Computed values

A neutral vacancy on the As sublattice in La2PdAs (Cmcm) (32-atom supercell) was studied in PBEsol, where its density of electronic states g(E) within roughly 0.4 eV on either side of the Fermi level equals 0.731 states/eV per atom.

Within r²SCAN+rVV10, ordered MoS0.5Se1.5 (Pmm2) is found to have a unit-cell parameter a of 3.272 Å, a lattice constant b of 12.96 Å and a lattice constant c of 5.663 Å.